We ran DFT-r2SCAN on ordered Cs<sub>0.5</sub>K<sub>0.5</sub>BiO<sub>2</sub> (C2) and found that its mean Bader basin volume (Cs) is 33.8 Å³, its mean Bader basin volume (K) is 21.9 Å³, its mean Bader basin volume (Bi) is 26.5 Å³ and its mean Bader basin volume (O) is 17.5 Å³.